Computed values

| crystal | symmetry | system | functional | remark | result |
|---|---|---|---|---|---|
| trigonal intermetallic Pd₂CuGa₆(011̄1) slab | P3̄m1, No. 164 | - | BEEF-vdW, on RPBE's structures | relaxed again to a volume 8% larger than its try's | BEEF-vdW-computed energy of adsorption for OH -0.18 eV; BEEF-vdW-computed energy of adsorption for OOH 3.07 eV; BEEF-vdW adsorption energy difference (OH minus OOH) -3.26 eV |
| tetragonal intermetallic Cu₂IrGa(111) slab | P4/mmm, No. 123 | - | BEEF-vdW, on RPBE's structures | - | BEEF-vdW-computed energy of adsorption for OH 0.15 eV; Cl adsorption energy (BEEF-vdW) -0.93 eV; chlorine adsorption energy minus OH adsorption energy calculated with the BEEF-vdW functional -1.08 eV |
| tetragonal thorium copper germanide ThCu₂Ge₂(103) slab | I4/mmm, No. 139 | - | BEEF-vdW, on RPBE's structures | - | BEEF-vdW-computed energy of adsorption for OH -1.41 eV; Cl adsorption energy (BEEF-vdW) -1.88 eV; chlorine adsorption energy minus OH adsorption energy calculated with the BEEF-vdW functional -0.48 eV |
| orthorhombic intermetallic TiNi₂Cu(001) slab | Pmmn, No. 59 | - | BEEF-vdW, on RPBE's structures | - | BEEF-vdW-computed energy of adsorption for OH -0.76 eV; Cl adsorption energy (BEEF-vdW) -1.44 eV; chlorine adsorption energy minus OH adsorption energy calculated with the BEEF-vdW functional -0.68 eV |
| trigonal copper iridium oxide CuIr₂O₆(101̄0) slab | P321, No. 150 | - | BEEF-vdW, on RPBE's structures | - | BEEF-vdW-computed energy of adsorption for OH 0.29 eV; BEEF-vdW-computed energy of adsorption for OOH 3.16 eV; BEEF-vdW adsorption energy difference (OH minus OOH) -2.86 eV |
| monoclinic intermetallic LaMg₃Ru(001) slab | P2₁/m, No. 11 | - | BEEF-vdW, on RPBE's structures | - | BEEF-vdW-computed energy of adsorption for OH -1.92 eV; Cl adsorption energy (BEEF-vdW) -2.34 eV; chlorine adsorption energy minus OH adsorption energy calculated with the BEEF-vdW functional -0.41 eV |
| AlB2-type zirconium diboride(0001) slab | - | slab: large | BEEF-vdW, on RPBE's structures | - | BEEF-vdW-computed energy of adsorption for OH -2.70 eV |
| Heusler Ni₂CuSn(110) slab | - | - | BEEF-vdW, on RPBE's structures | - | BEEF-vdW-computed energy of adsorption for OH -0.01 eV; Cl adsorption energy (BEEF-vdW) -1.05 eV; chlorine adsorption energy minus OH adsorption energy calculated with the BEEF-vdW functional -1.05 eV |